First-principles data

| compound | space group | method | bulk modulus K [GPa] |
|---|---|---|---|
| Zr3Ni8Zn | R3m | r2SCAN | 182 |
| Fe2O2(TeO3) | No. 14 | r2SCAN+U | 102 |